First-principles data

## amorphous SiO2 with 4.1 OH/nm², tricarbonyl(cycloheptatriene)molybdenum adsorbed on a full inhibitor layer of bis(dimethylamino)dimethylsilane (bound by SiMe2(NMe2)2 + H* → SiC4H12N* + C2H7N; 2.1 per nm²), in-plane cell area 1.45 nm²
HSE06-D3(BJ)//r2SCAN+rVV10 results
remark: not checked against measurements; one patch of a glass that a learned potential made; the slab has a lower form
molecular adsorption energy (negative if bound): -0.88 eV